{"formula": "gaseous LaCl2(NiPr2)⁺", "case": "doublet, cation of: dichloro(diisopropylamido)lanthanum", "xc": "ωB97X-D3(BJ)", "r(La-Cl) (center to ligand) [angstrom]": 2.542, "La–N separation [angstrom]": 2.496, "bond angle ∠(Cl–La–Cl) [degrees]": 116, "smallest Cl–La–N bond angle [degrees]": 95, "largest Cl–La–N bond angle [degrees]": 105}